First-principles data

crystal  system  method  remark  per-cell gain in infrared absorption intensity, given as that of one equally tall line [km/mol]
hydroxylated α-cristobalite SiO2(101) (single silanols, 4.9 OH/nm²)  gain peak (mostly the C-C stretch of CH3 bonded to C) in the infrared difference spectrum (after less before, reacting groups only, field normal to the surface, 20 cm-1 line width) of the step O-H* + Ru(EtCp)(dmpd) → O-Ru(dmpd)* + EtCpH (dmpd = 2,4-dimethylpentadienyl), slab model with a cell area of 1.6 nm²  r2SCAN+rVV10  not checked against measurements; the product may have lower forms  1.0